First-principles data

Within HSEsol, ordered AgBr0.5Cl0.5 (space group Cmmm) (remark: doubtful: it includes the strain energy of another functional's geometry) is found to have an enthalpy of mixing ΔH_mix from the P42/mnm end members AgCl and AgBr of 0.346 meV atom⁻¹. AsOF (space group P-1) (at 8 GPa) was studied in SevenNet-l3i5+D3(BJ) (machine-learned potential), where its V/N equals 12 Å3/atom. Within PBEsol, Hf2NbC3 (space group P-3m1) (+1.6% uniaxial strain along [0001]) is found to have a theoretical band-gap energy of 0.0 eV. ordered LiCl0.5Br0.5 (space group P-4m2) (at 0.5 GPa) was studied in r²SCAN+D3(BJ), where its lowest zone-center optical phonon frequency (negative if imaginary) equals 87.59 1/cm, its average ε∞ equals 2.588, its directionally averaged long-wavelength refractive index equals 1.609 and its birefringence (ne − no) equals -0.001. Sn3Se4Te2 (space group P-3m1) (+1.6% uniaxial strain along [11-20]) was studied in r²SCAN+D3(BJ)+SOC, where its electronic DOS in a window of about ±0.2 eV centered on the Fermi energy equals 0.144 states/eV per atom. Hf5Co (space group P4/mmm) was studied in HISS (remark: without LO-TO splitting), where its top zone-centre optical mode equals 186 1/cm. Ti2Ir (space group I4/mmm) was studied in MACE-MPA-0 (machine-learned potential), where its V/N equals 15 Å3/atom. Within r2SCAN, Cr6Al2GaC3 (space group C2/m) (remark: doubtful) is found to have an E_form of -0.1 eV atom⁻¹. Ba2SrNa (space group F-43m) was studied in rMS-RPBEl, where its electronic DOS in a window of about ±0.2 eV centered on the Fermi energy equals 1.480 states/eV per atom. Within MS-PBEl, K2Li2SeTe (space group P4mm) (remark: doubtful) is found to have a hole eff. mass (directional harmonic avg.) of 0.827 m₀. Sr3In (space group P4/mmm) was studied in PBEsol, where its room-temperature resistivity equals 39 uOhm cm. Within r²SCAN-L, Au3Cu5 (space group Cmmm) is found to have an electronic DOS in a window of about ±0.2 eV centered on the Fermi energy of 0.304 states/eV per atom. ScPdPtZn (space group F-43m) was studied in PBEsol, where its V/N equals 15 Å3/atom. Within SevenNet-l3i5+D3(BJ) (machine-learned potential), HgIn4As4O (space group R3m) (remark: without LO-TO splitting) is found to have a top zone-centre optical mode of 465 1/cm. Mg2ScPd3 (space group P4/mmm) (+3% uniaxial strain along [110], other dimensions held) was studied in rev-vdW-DF2, where its theoretical band-gap energy equals 0.0 eV. Within PBEsol, B3N2P (space group C222) is found to have a V/N of 8 Å3/atom.